First-principles data

crystal; space group; system; functional; remark; result; measured
Ag₄BrClI₂; I4mm; -; PBE+D3(BJ); -; "D_calc 6.209 g/cm³; avg. NN distance r_NN 2.741 Å; unit-cell edge length a 6.321 Å; lattice parameter c 10.72 Å; mean Cl–neighbor distance (4 nearest neighbors) 2.691 Å; mean Br–neighbor distance (4 nearest neighbors) 2.767 Å"; -
ordered Mg₀.₅Zn₀.₅O; Cmmm; (100) surface plane, slab thickness = 15.7 Å; PBE+U; -; electron work function 5.8 eV; -
Na₂Sb₂SeTe₃; Pm; -; PBE0@PBE; -; theoretical energy gap 1.8 eV; -
AsSbSc₂Se₄Te₂; Pm; -; r2SCAN+D3(BJ); -; "D_calc 5.464 g/cm³; avg. NN distance r_NN 2.723 Å; mean Sb–neighbor distance (6 nearest neighbors) 2.888 Å; mean As–neighbor distance (6 nearest neighbors) 2.818 Å"; -
Ge5SiAsP5; Cm; sheet, 3 layers; PBE+D3(BJ); -; "avg. NN distance r_NN 2.346 Å; height difference Δz between the highest and lowest atoms 17.31 Å; average layer-to-layer distance 6.175 Å"; -
La4BiSb3; Pm-3m; neutral Bi-on-Sb antisite, 32-atom cell, from the pure elements; PBE; -; formation energy E_f 0.4 eV; -
B2 AlRh; -; -; revTPSS; -; average DOS within approximately ±0.4 eV of the Fermi level 0.317 states/eV per atom; -
TiNi2Al; Fm-3m; (110) surface, 4.2 Å film; LDA; -; electron work function 4.5 eV; -
CrOCl; Pmmn; -; rev-vdW-DF2; -; "theoretical largest energy gap near the Fermi level 0.585 eV; theoretical gap between the highest occupied and lowest unoccupied levels 0.585 eV"; band gap = 2.8 eV (bulk)
ordered Ge₀.₅Si₀.₅O₂; P-42₁m; (001) surface plane, slab thickness = 16.7 Å; PBEsol; -; ionisation energy 6.4 eV; -
FeMnNi; P3m1; (11-20) surface plane, slab thickness = 6.1 Å; PBE; doubtful; average DOS within approximately ±0.2 eV of the Fermi level 1.633 states/eV per atom; -
Mo₃Te₃Tl; P6₃/m; (0001) surface plane, slab thickness = 4.6 Å; PBEsol; -; electron work function 4.5 eV; -
Si2C; C2221; (010) surface, 3.7 Å film; non-SCC DFTB (tight binding); doubtful; surface energy per unit area 0.6 J/m²; -
AlAuTe₂; P3m1; -; PBEsol; -; lowest zone-centre optic mode frequency (negative when imaginary) 23.76 cm-1; -
P₂Pd₃S₈; P-3m1; nanosheet, 1L; PBE+D3(BJ); -; electron affinity (EA) 4.6 eV; -
defect chalcopyrite Ga₂S₄Zn; I-4; substitutional Sb impurity at the Zn site, 1 of 5 replaced; PET-OMat-S (machine-learned potential); -; substitutional energy 2.8 eV; -